First-principles data

DFT (PBEsol) predicts that tetragonal NiAu4 [I4/m] has a lowest optical phonon at the zone centre (negative if imaginary) of 70.27 cm⁻¹.
r2SCAN meta-GGA gives tetragonal Sr2PdAg [P4/mmm] a density of states within about 0.2 eV of the Fermi level of 0.494 states/eV per atom and a mean Fermi velocity of 5.934 10⁵ m/s.
HSE06 hybrid DFT predicts that a neutral indium antisite on the scandium site (In_Sc) in tetragonal ScRhIn5 [P4/mmm] (28-atom cell, from the pure elements) (remark: doubtful: it includes the strain energy of another functional's geometry) has a defect formation energy of 2.6 eV.
HSE06 hybrid DFT gives the (11-20) surface of Tl2MnSnCl6 [R-3] (11.1 Å film) (remark: not the ground state) a calculated band gap of 3.4 eV.
DFT (PBEsol) gives the (100) surface of LaNiGa3 [I-4m2] (8.4 Å film) a density of states within about 0.2 eV of the Fermi level of 0.611 states/eV per atom.
HSE06 hybrid DFT predicts that tetragonal Sc6CuAuAl4 [I4/mmm] has a transverse speed of sound in a polycrystal of 3.271 km/s and an elastic Debye temperature of 405.3 K.
r²SCAN+SOC predicts that substitutional niobium on the tantalum site (Nb_Ta) (site 3 of 3) in rhombohedral Ta6VC7 [R-3m] (16.7% Nb) has a density of states within about 0.4 eV of the Fermi level of 0.352 states/eV per atom.
DFT-LDA gives the (100) face of tetragonal TiMo2Al2 [P4/mbm] (13.5 Å film) (remark: doubtful: it includes the strain energy of another functional's geometry) a surface energy of 2.9 J/m².